Calculated properties

Q: What does DFT (LDA) give for a 2D sheet of Hf1 Se6 Ta1 Zr1 (space group Cm, #8) (2-layer)?
A: The electronic DOS in a window of about ±0.2 eV centered on the Fermi energy is 0.330 states/eV per atom.

Task: estimate the r2SCAN+D3(BJ) result for N_O (site 1 of 6) in Al3 Ga1 O6 (space group Cm, #8) (1/18 substitution).
Answer: total magnetic moment per cell 1 μB and highest spin magnetic moment among all atomic sites 0.610 μB